First-principles data

Task: estimate the HSE06-D3(BJ)//r2SCAN+rVV10 result for the reaction O-H* + GeCl4 → O-GeCl3* + HCl (first ligand exchange) on hydroxylated monoclinic HfO2(-111), with 2.3 terminal OH and 2.3 bridging OH per nm² (1.31 nm² cell).
Answer: calculated E_LUMO − E_HOMO of the thin slab before the step (surface states counted) 5.93 eV, pre-reaction HOMO level of the slab relative to E_vac -7.75 eV and position of the initial slab's lowest empty electronic state relative to E_vac -1.82 eV

Task: estimate the harmonic transition-state theory on RPBE//rev-vdW-DF2 result for the reaction H2* → 2 H* on Rh(211) precovered with 2.2 (MeCp) per nm² (1.78 nm² cell) (remark: any barrier to entering the layer is left out; no saddle, as the path falls straight to the products).
Answer: base-10 logarithm of the reaction probability per incident gas molecule at 300 °C, if not blocked by the layer -2.1

Q: What does r2SCAN-D4//ωB97X-D3(BJ) give for the reactant complex of the gas-phase abstraction Co(Me-amd)2 + CH3 → Co(CH3NC(CH3)NCH2)(Me-amd) + CH4 (triplet; Me-amd: N,N'-dimethylacetamidinate) (remark: not checked against measurements)?
A: The relative enthalpy ΔH at 298 K (isolated reactants taken as zero) is -111.8 kJ mol⁻¹.

Task: estimate the DFT-r2SCAN result for a Hf atom (bonded to 4 O at 2.04 to 2.17 Å, 1 C at 2.07 Å and 1 N at 2.32 Å; bonded to the added C; 2.3 Å into the monoclinic HfO2(010) from the electrode's outer plane) at interstitial C (2.1 Å into the monoclinic HfO2(010) from the electrode's outer plane) in a stack of m-HfO2(010) with TiN(001) top and bottom electrodes (remark: one small model of the interface; the stack has a lower, rebuilt form; includes a wider rearrangement of the stack; atoms move off their sites).
Answer: topological (Bader) charge of Hf in the ground state 2.48 e and occupancy gain of the atom carrying the core hole (states within about ±1 eV of EF) 0.24

Task: estimate the DFT-r2SCAN result for an O atom (bonded to 2 In and 2 Zn; to 2 In and 1 Zn without the defect; 2.66 Å from the defect) at an O vacancy with one H 3.4 Å away (charge -1; as H on metal; the missing O was bonded to 3 In and 1 Zn; the metals nearest to the vacant site are Ga at 1.6 Å, In at 1.7 Å, In at 2.4 Å, Zn at 3.0 Å and In at 3.6 Å) in amorphous In-Ga-Zn-O (In:Ga:Zn = 2:1:1) (remark: such values missed their lab check; a learned potential made the glass; metals trap two of the electrons, and in HSE06 such forms are almost never as stable as charge +1).
Answer: electric quadrupole coupling constant C_Q of the O-17 nucleus -2.99 MHz and η (EFG) 0.19

Q: What does DFT-r2SCAN give for an O atom (bonded to 1 In, 1 Ga and 1 Zn; 3.71 Å from the defect) at interstitial H (charge -1; as a hydroxyl; nearest metals Ga at 2.5 Å, Zn at 2.6 Å, Zn at 2.6 Å, Zn at 2.9 Å and Ga at 2.9 Å) in amorphous In-Ga-Zn-O (In:Ga:Zn = 1:1:4) (remark: such values missed their lab check; a learned potential made the glass; it may ionize in a larger cell; metals trap two of the electrons, and in HSE06 such forms are almost never as stable as charge +1)?
A: The electric quadrupole coupling constant C_Q of the O-17 nucleus is 4.02 MHz and the η (EFG) is 0.27.

Task: estimate the r2SCAN ΔSCF result for an O atom (neighbours Ga at 1.95 Å (which has 5 O), In at 2.18 Å (6 O), In at 2.18 Å (6 O), In at 2.32 Å (5 O)) in amorphous In-Ga-Zn-O (In:Ga:Zn = 2:3:1) (defect-free, quenched sample 4) (remark: not checked against measurements; a learned potential made the glass).
Answer: core-electron binding energy shift ΔCEBE of O 1s from the O mean in the defect-free film -0.53 eV

Task: estimate the harmonic transition-state theory on rev-vdW-DF2 result for the reaction Co(iPr-dad)2* → Co(iPr-dad)* + iPr-dad* on Co/Si-terminated CoSi(100) precovered with 3.8 I per nm² (1.56 nm² cell, iPr-dad: 1,4-diisopropyl-1,4-diazabutadiene) (remark: this method missed its lab check on clean surfaces' barriers; the barrier may be too high, as the path starts above the reactants' lowest state; the search may have missed a lower arrangement of the layer; a lower path may have been missed; DFT didn't follow the whole path; may be too fast, as any rise to the separated fragments isn't counted).
Answer: log10 of the rate constant of the forward reaction in s⁻¹ at 200 °C -1.9, log10 of the rate constant of the forward reaction in s⁻¹ at 300 °C 0.7 and log10 of the rate constant of the forward reaction in s⁻¹ at 400 °C 2.5

Q: What does transition-state theory on rev-vdW-DF2//r2SCAN+rVV10 give for the etch step (*Ge)(*Si)(*SiH)Ge(OH) + H2O(g) → (*Ge)(*SiH)Ge(OH)2 + *SiH (H2O breaking the Ge-Si back bond) on Si0.5Ge0.5(100)-(2×1), with one H on each dimer atom (at the Ge that starts bonded to O at 1.81, Si at 2.40, Si at 2.48 and Ge at 2.45 Å, whose 2.40 Å bond breaks, 1.22 nm² cell) (remark: r2SCAN+rVV10 missed its lab check on barriers; one random arrangement of the alloy)?
A: The log10(r/s⁻¹) for barrier crossing per vacant site from the gas at 1 Torr and 25 °C is -18.7, the log10(r/s⁻¹) for barrier crossing per vacant site from the gas at 1 Torr and 250 °C is -9.9, the log10(r/s⁻¹) for barrier crossing per vacant site from the gas at 1 Torr and 600 °C is -5.1, the log₁₀[k(25 °C)/s⁻¹] for reaction from the adsorbed complex is -15.9, the log₁₀[k(250 °C)/s⁻¹] for reaction from the adsorbed complex is -4.3 and the log₁₀[k(600 °C)/s⁻¹] for reaction from the adsorbed complex is 1.8.

Task: estimate the optB88-vdW//rev-vdW-DF2 result for SiBr3I adsorbed on the Si-terminated Mo5Si3(110) surface (remark: the same calculation in rev-vdW-DF2 missed its lab check).
Answer: adsorbate binding energy (negative = attractive) -0.85 eV and ΔEf [HBr(g)/SiH4(g)/HI(g)/H2(g) reference] -3.84 eV

Task: estimate the DFT-PBEsol result for Ni [Fm-3m] (in shear on (110) along [001], other stresses relaxed) (remark: past the first instability in PBEsol).
Answer: interatomic distance of the Ni-Ni neighbours stretched most by the load at 32.4% strain in shear 2.861 Å, interatomic distance of the Ni-Ni neighbours stretched most by the load at 33.2% strain in shear 2.881 Å and interatomic distance of the Ni-Ni neighbours stretched most by the load at 35% strain in shear 2.934 Å

Q: What does RPBE//rev-vdW-DF2 give for Al(CH2CHCH2)(C2H5)2 adsorbed on the Al-terminated NiAl(100) surface (remark: the same calculation in rev-vdW-DF2 missed its lab check on binding energies; some starts fell apart, so it may be short-lived)?
A: The adsorption Gibbs free energy ΔG_ads(T, p) at T = 200 °C and p = 10 Pa, harmonic approximation is 0.27 eV, the adsorption Gibbs free energy ΔG_ads(T, p) at T = 300 °C and p = 10 Pa, harmonic approximation is 0.59 eV and the adsorption Gibbs free energy ΔG_ads(T, p) at T = 400 °C and p = 10 Pa, harmonic approximation is 0.90 eV.